DFT results

r²SCAN run on InP (indium phosphide) (F-43m), glide on (111) with slip vector 1/2[1-10], on the shuffle plane, 3% out-of-plane stretch, constant-stress work term included (remark: not checked against measurements) finished: γus (normal relaxation only) = 1017 mJ/m², position of the unstable stacking fault as a fraction of the slip vector (normal relaxation only) = 0.5, τ_max (relaxed only along the normal) = 8.08 GPa
PBEsol on r2SCAN geometries run on AlAs (aluminum arsenide) (F-43m), glide on (111) with slip vector 1/6[11-2], glide set, ε⊥ = +3% (tension positive), work against the corresponding fixed normal stress included (remark: not checked against measurements) finished: γus (normal relaxation only) = 1193 mJ/m², generalized stacking fault energy (GSFE) at the end of the slip path, relaxed only normal to the fault plane = 10.8 mJ/m²
r²SCAN run on AlSb (F-43m), slip by 1/2[110] on (001), between atomic planes 1.54 Å apart (remark: not checked against measurements) finished: γus (normal relaxation only) = 1791 mJ/m², position of the unstable stacking fault as a fraction of the slip vector (normal relaxation only) = 0.5, τ_max (relaxed only along the normal) = 15.06 GPa
LDA on r2SCAN geometries run on InAs (P63mc), slip by 1/3[-12-10] on (10-10), between atomic planes 1.24 Å apart, between its closer planes (remark: not checked against measurements) finished: γus (normal and lateral relaxation) = 1451 mJ/m²
PBEsol on r2SCAN geometries run on Ti (titanium) (P63/mmc), glide on (10-10) with slip vector 1/3[-12-10], normal strain of −3% across the plane (negative = compressive), σ⊥ held at the resulting value and its work included (remark: not checked against measurements) finished: γus (normal and lateral relaxation) = 355 mJ/m²
PBEsol on r2SCAN geometries run on CdSe (cadmium selenide) (P63mc), glide on (11-22) with slip vector 1/3[-1-123], interlayer distance across the slip plane: 1.39 Å (remark: not checked against measurements) finished: γus (normal relaxation only) = 865 mJ/m²
RPBE on r2SCAN geometries run on Rh (rhodium metal) (Fm-3m), glide on (111) with slip vector 1/6[11-2], next to a pre-existing ISF, as in twin formation (remark: not checked against measurements) finished: unstable stacking fault energy γ_usf relative to the perfect crystal, relaxed only along the fault normal = 559 mJ/m², generalized stacking fault energy (GSFE) at the end of the slip path, referenced to the perfect crystal, relaxed only normal to the fault plane = 184 mJ/m²
PBEsol on r2SCAN geometries run on ZnS (zinc sulphide) (F-43m), glide on (111) with slip vector 1/6[11-2], glide-set plane neighbouring an intrinsic fault, as for twin growth (remark: not checked against measurements) finished: unstable stacking fault energy γ_usf relative to the perfect crystal, relaxed only along the fault normal = 812 mJ/m², generalized stacking fault energy (GSFE) at the end of the slip path, referenced to the perfect crystal, relaxed only normal to the fault plane = 11.7 mJ/m²
r²SCAN run on SiC (silicon carbide) (F-43m), glide on (111) with slip vector 1/2[1-10], shuffle-type slip, interplanar direction compressed by 3%, energy counted with the work against the fixed normal stress (remark: not checked against measurements) finished: γus (normal relaxation only) = 4310 mJ/m², position of the unstable stacking fault as a fraction of the slip vector (normal relaxation only) = 0.5, τ_max (relaxed only along the normal) = 45.74 GPa
PBEsol on r2SCAN geometries run on ZnSe (zinc selenide) (F-43m), glide on (111) with slip vector 1/6[11-2], glide-set plane (remark: not checked against measurements) finished: γus (normal relaxation only) = 750 mJ/m², generalized stacking fault energy (GSFE) at the end of the slip path, relaxed only normal to the fault plane = 19.4 mJ/m²
r²SCAN run on Re (P63/mmc), slip by 1/3[-12-10] on (10-11) (remark: not checked against measurements) finished: γus (normal relaxation only) = 1760 mJ/m², position of the unstable stacking fault as a fraction of the slip vector (normal relaxation only) = 0.5, τ_max (relaxed only along the normal) = 20.48 GPa
r²SCAN run on Ag (silver) (Fm-3m), glide on (001) with slip vector 1/2[110] (remark: not checked against measurements) finished: γus (normal relaxation only) = 440 mJ/m², position of the unstable stacking fault as a fraction of the slip vector (normal relaxation only) = 0.5, τ_max (relaxed only along the normal) = 5.22 GPa